First-principles data

PBEsol run on Y8Te (P-62m, #189), Lu atom occupying an Y lattice site (LuY) (12-fold site), 1/24 substitution finished: substitution energy = 0.11 eV
HSE06 run on Na2CdSnCl6 (R3), I substituting for Cl (site 1 of 2), 1 in 24 finished: substitution energy = 0.91 eV
r2SCAN run on Sr2NbN3 (C2/c, #15), Hf atom occupying a Nb lattice site (HfNb), 1/4 substitution finished: substitution energy = 1.27 eV
r2SCAN run on Ca2Cu4GeAs3 (C222, #21), P atom occupying an As lattice site (PAs) (4-fold site), 1/9 substitution finished: substitution energy = -0.03 eV
MACE-MPA-0 (machine-learned potential) run on Mg4Ag5Bi (P4/mmm, #123), Sb atom occupying a Bi lattice site (SbBi), 1/4 substitution finished: substitution energy = 0.11 eV
PBEsol run on LaPdCd (P31m, #157), Au atom occupying a Pd lattice site (AuPd) (next to 3 Cd and 6 La), 1/9 substitution finished: substitution energy = 0.01 eV
r2SCAN run on MgRh3B (C2, #5), Cd atom occupying a Mg lattice site (CdMg), 1/6 substitution finished: substitution energy = 0.93 eV
r2SCAN run on La2Ir3CuAl4 (C222, #21), Zn atom occupying an Al lattice site (ZnAl) (site 2 of 3), 1/12 substitution finished: substitution energy = 0.88 eV
rev-vdW-DF2 run on A15 Cr3Ir, Mo atom occupying an Ir lattice site (MoIr), 1/8 substitution (remark: doubtful: it includes the strain energy of another functional's geometry) finished: substitution energy = 0.86 eV
OFR2 run on Nb4C2SiGe (P-6m2, #187), N atom occupying a C lattice site (NC), 1/8 substitution (remark: doubtful: it includes the strain energy of another functional's geometry) finished: substitution energy = -0.85 eV
rev-vdW-DF2 run on FeSi-type PtAl, Pd atom occupying an Al lattice site (PdAl), 1/16 substitution (remark: doubtful: it includes the strain energy of another functional's geometry) finished: substitution energy = 2.20 eV
r2SCAN run on Au7AgIn2Sb2 (C2/m, #12), Bi atom occupying a Sb lattice site (BiSb), 1/4 substitution finished: substitution energy = 0.12 eV
PET-OMat-S (machine-learned potential) run on delta1-MoN, Mg atom occupying a Mo lattice site (MgMo), 1/27 substitution finished: substitution energy = -1.30 eV
PET-OMAD-S (machine-learned potential) run on zinc-blende InSb (F-43m), N substituting for Sb, 1 in 16 finished: substitution energy = 1.33 eV
MS-PBEl run on Rb2LiInF6 (Fm-3m, #225), Tl atom occupying a Rb lattice site (TlRb), 1/8 substitution (remark: doubtful: it includes the strain energy of another functional's geometry) finished: substitution energy = 2.28 eV
SCAN run on HgPo (P3121, #152), Al atom occupying a Hg lattice site (AlHg), 1/12 substitution (remark: doubtful: it includes the strain energy of another functional's geometry) finished: substitution energy = 0.15 eV
r2SCAN+rVV10 run on SrLa5In4 (P4/mmm, #123), Ga atom occupying an In lattice site (GaIn) (site 2 of 2), 1/16 substitution finished: substitution energy = 0.10 eV
PBEsol run on Ti2Ru3Ni2Al3 (P4mm, #99), Pd atom occupying a Ni lattice site (PdNi) (next to 4 Al, 4 Ni, 2 Ru and 4 Ti), 1/8 substitution finished: substitution energy = -0.34 eV
HSE06 run on Hf2TiSiO8 (I-4m2, #119), Bi atom occupying a Ti lattice site (BiTi), 1/4 substitution (remark: doubtful: it includes the strain energy of another functional's geometry) finished: substitution energy = 8.96 eV
PBEsol run on Ti2WNi (Fm-3m, #225), Mo atom occupying a Ti lattice site (MoTi), 1/16 substitution finished: substitution energy = 0.44 eV
r2SCAN+D3(BJ)-ATM run on In2S2Te (I41md), O substituting for S, 1 in 12 (remark: doubtful: it includes the strain energy of another functional's geometry) finished: substitution energy = -1.18 eV
SCAN+rVV10 run on 6H-SiC, Ge atom occupying a C lattice site (GeC) (site 3 of 3), 1/24 substitution (remark: doubtful: it includes the strain energy of another functional's geometry) finished: substitution energy = 5.14 eV
LDA run on Ti2W7 (P-3m1, #164), Ta atom occupying a W lattice site (TaW) (next to 4 Ti and 10 W), 1/28 substitution (remark: doubtful: it includes the strain energy of another functional's geometry) finished: substitution energy = 0.19 eV
TM run on WMoSeTe3, S atom occupying a Te lattice site (STe) (site 1 of 3) in a sheet, 1/18 substitution (remark: doubtful: it includes the strain energy of another functional's geometry) finished: substitution energy = -1.09 eV